DFT results

Crystal  Space group  System  Method  Remark  Result
β-silicon nitride  -  pair made of C substituting for Si and Hf substituting for Si  hybrid DFT (HSE06)  some electrons of C_Si–Hf_Si(-4) may be the host's own; C_Si–Hf_Si(-4) may not be converged; C_Si(-4) can rearrange into a lower defect; some electrons of C_Si(-4) may be the host's own; C_Si(-4) may not be converged; some electrons of Hf_Si(-2) may be the host's own  binding energy of the complex (energy released on pairing) for Fermi energy at the conduction band edge 0.86 eV
(010)-oriented monoclinic Bi3InMo2O12 surface  #15  terminated by 4 O over 2 Mo, Bi, 4 O (out of 6 O), 2 O (out of 6 O), 2 Bi, In and 2 O  DFT (r2SCAN)  -  energy of occupied surface states above the valence band maximum 0.38 eV; directionally averaged tensile surface stress 0.0 N/m